{"compound": "Ni5Pt6Sn", "space_group": "No. 71", "method": "r2SCAN", "density of electronic states at ε_F [per eV per atom]": 0.92}